Calculated properties

We ran DFT (PBE) on V5Ni4P4 (I4/m) and found that its density is 6.59 g/cm³, its energy above competing phases is -24 meV/atom, its cohesive energy is 5.37 eV/atom and its states at Fermi level is 0.66 per eV per atom. We ran DFT (r2SCAN) on Ba3Er4O9 (R3) and found that its density is 7.69 g/cm³ and its energy above competing phases is -2 meV/atom. We ran DFT (r2SCAN) on Y<sub>3</sub>Fe<sub>2</sub>S<sub>8</sub> (R-3m, no. 166) and found that its density is 3.38 g/cm³, its energy above competing phases is 215 meV/atom, its cohesive energy is 4.88 eV/atom and its states at Fermi level is 0.43 per eV per atom. We ran r2SCAN+rVV10 on USbN (I4/mmm, no. 139) and found that its density is 9.76 g/cm³, its energy above competing phases is 80 meV/atom, its cohesive energy is 5.70 eV/atom and its states at Fermi level is 0.23 per eV per atom. We ran r2SCAN+U on Sr<sub>2</sub>NiPoO<sub>6</sub> (P2<sub>1</sub>/c, no. 14) and found that its density is 6.77 g/cm³ and its energy above competing phases is -15 meV/atom. We ran DFT (r2SCAN) on BaMgPb (P4/nmm, no. 129) and found that its density is 5.98 g/cm³, its cohesive energy is 2.83 eV/atom and its states at Fermi level is 0.08 per eV per atom. When La<sub>2</sub>CeAs<sub>3</sub> (I4/mmm, no. 139) is calculated with DFT (r2SCAN), the density is 6.07 g/cm³, the energy above competing phases is 2 meV/atom, the cohesive energy is 5.21 eV/atom and the states at Fermi level is 0.39 per eV per atom. When Pr2BeSb4 (P-4m2) is calculated with r2SCAN+rVV10, the density is 6.96 g/cm³, the energy above competing phases is -16 meV/atom and the states at Fermi level is 0.31 per eV per atom.